Computed values

r2SCAN + T-matrix and Boltzmann transport run on 3C-silicon carbide in F-43m, No. 216, antimony at the carbon position (Sb_C), q = +1, defect density 1×10²⁰ cm⁻³, without phonon-carrier scattering (remark: this method missed its lab check on dopants that give free carriers; the defect's scattering is probably a little low; may not be converged in the phonon mesh) finished: reduction in lattice thermal conductivity at 300 K = 64 %, increase in thermal resistivity at 300 K = 3.5 m K/kW